Computed values

amorphous form of InGaZnO4, 12 O atoms (those within 4 Å of the defect) at an O vacancy holding one H (charge +1; as H on metal; the missing O was bonded to 1 In, 1 Ga and 1 Zn; nearest metals Ga at 1.7 Å, Zn at 2.1 Å, In at 2.3 Å, Zn at 2.8 Å and Zn at 3.0 Å); DFT (r2SCAN) (remark: not checked against measurements; a learned potential made the glass; without the cell's charged background, about 0.2 eV higher per unit of positive charge); average initial-state O 1s BE shift vs. the same atoms in the defect-free cell: 0.17 eV
the gas-phase dissociation RuH2(PF3)4⁻ → RuH(PF3)4 + H⁻; ωB97M-V//ωB97X-D3(BJ) (remark: not checked against measurements); energy of dissociation at 0 K: 3.15 eV